a-In–Ga–Zn–O with cation ratio In:Ga:Zn = 4:1:1, O atom (bonded to 3 In; 3.82 Å from the defect) at interstitial H (charge -1; as a hydroxyl; nearest metals In at 2.4 Å, In at 2.4 Å, In at 2.5 Å, In at 2.9 Å and Ga at 3.0 Å) by DFT-r2SCAN (remark: such values missed their lab check; a learned potential made the glass; metals trap two of the electrons, and in HSE06 such forms are almost never as stable as charge +1; includes a lasting rearrangement of the glass) -> ¹⁷O QCC (C_Q) 4.65 MHz, EFG asymmetry parameter η 0.69
pair of neutral B and As atoms in vacuum, lowest electronic state found, head-on collision, by centre-of-mass energy by scalar-relativistic r²SCAN (remark: not checked against measurements) -> minimum approach distance at an energy of 1 eV 1.398 Å, minimum approach distance at an energy of 3 eV 1.332 Å, minimum approach distance at an energy of 10 eV 1.191 Å, minimum approach distance at an energy of 30 eV 0.994 Å, minimum approach distance at an energy of 100 eV 0.735 Å, minimum approach distance at an energy of 300 eV 0.531 Å
interstitial H in amorphous InGaZnO4, charge 0, with H bonded to Zn at 1.80 Å, and 2.31 Å from the nearest O by DFT-r2SCAN (remark: a learned potential made the glass) -> Bader charge on H -0.11 e
the reaction CH2C* + O* → CHC* + OH* on Rh(111) by optB88-vdW//rev-vdW-DF2 (remark: the same calculation in rev-vdW-DF2 missed its lab check) -> reaction barrier referenced to the separately adsorbed reactants 1.57 eV